CCSD(T)//ωB97X-D3(BJ) run on gas-phase electron–SnHBr collision process yielding the SnH⁺ fragment ion, a neutral Br atom and 2 free electrons (remark: not checked against measurements) finished: thermochemical threshold energy at 0 K = 10.57 eV
r2SCAN-D4//ωB97X-D3(BJ) run on the gas-phase dissociative electron attachment e⁻ + Y(SH)3 → Y(SH)2⁻ + SH (remark: not checked against measurements) finished: thermochemical threshold energy at 0 K = 2.86 eV
ωB97M-V//ωB97X-D3(BJ) run on gas-phase negative ion formation via e⁻ + MoCl(CO) → Mo(CO)⁻ + Cl (remark: not checked against measurements; a ground state's spin is unsure; spin-contaminated) finished: thermochemical threshold energy at 0 K = 4.03 eV
CCSD(T)//ωB97X-D3(BJ) run on gas-phase electron–XeF4 collision process yielding the XeF3⁺ fragment ion, a neutral F atom and 2 free electrons (remark: not checked against measurements) finished: thermochemical threshold energy at 0 K = 13.01 eV
r2SCAN-D4//ωB97X-D3(BJ) run on the gas-phase dissociative ionization e⁻ + TiEt → Ti⁺ + C2H5 + 2 e⁻ (remark: not checked against measurements) finished: thermochemical threshold energy at 0 K = 8.62 eV
B2GP-PLYP-D3(BJ)//ωB97X-D3(BJ) run on the gas-phase dissociative electron attachment e⁻ + RhFCl2 → RhFCl⁻ + Cl (remark: not checked against measurements) finished: thermochemical threshold energy at 0 K = -1.01 eV
B2GP-PLYP-D3(BJ)//ωB97X-D3(BJ) run on gas-phase electron-impact dissociative ionization e + Ir(CO)(NH3) → Ir(CO)⁺ + NH3 + 2e (remark: not checked against measurements) finished: thermochemical threshold energy at 0 K = 10.59 eV
r2SCAN-D4//ωB97X-D3(BJ) run on gas-phase negative ion formation via e⁻ + CoCl2Br → CoClBr⁻ + Cl (remark: not checked against measurements) finished: thermochemical threshold energy at 0 K = 0.00 eV
B2GP-PLYP-D3(BJ)//ωB97X-D3(BJ) run on gas-phase ion-pair formation e⁻ + Zn(Me-amd)2 → Zn(Me-amd)⁺ + Me-amd⁻ + e⁻, Me-amd: N,N'-dimethylacetamidinato (remark: not checked against measurements) finished: thermochemical threshold energy at 0 K = 8.55 eV
ωB97M-V//ωB97X-D3(BJ) run on gas-phase dissociative ionization e⁻ + BMe(NMe3) → BMe⁺ + NMe3 + 2 e⁻ (remark: not checked against measurements) finished: thermochemical threshold energy at 0 K = 9.29 eV
PBE0-D3(BJ)//ωB97X-D3(BJ) run on the gas-phase ion-pair formation e⁻ + TeHMe → TeMe⁺ + H⁻ + e⁻ (remark: not checked against measurements) finished: thermochemical threshold energy at 0 K = 10.36 eV
B2GP-PLYP-D3(BJ)//ωB97X-D3(BJ) run on gas-phase dissociative electron attachment e⁻ + PtCp(OH) → PtCp + OH⁻ (remark: not checked against measurements) finished: thermochemical threshold energy at 0 K = 2.18 eV